Simulation summary

compound & symmetry & method & magnetic anisotropy constant [MJ/m³] & magnetic anisotropy energy [meV per magnetic atom] \\
\hline
tetragonal Sn$_2$Pt$_9$Mo & P4/mmm & r²SCAN + SOC & -0.26 & -0.31 \\
orthorhombic MnWP & Pnma & r²SCAN + SOC & 3.37 & 0.79 \\
tetragonal Zn$_2$Rh$_4$MnGe & P4/mmm & r²SCAN + SOC & 0.29 & 0.20 \\
hexagonal MnMgB$_4$ & P6/mmm & r²SCAN + SOC & 0.34 & 0.11 \\